Calculated properties

RPBE//r2SCAN+rVV10 run on low-cristobalite SiO2(101) carrying 4.9 single silanol (≡Si–OH) sites per nm², etch step (*O)3Si(CF3) + HCl(g) → (*O)3SiCl + CHF3(g) (HCl replacing CF3), 1.63 nm² surface cell (remark: r2SCAN+rVV10 missed its lab check on barriers) finished: E_a (from the adsorbed state) = 2.81 eV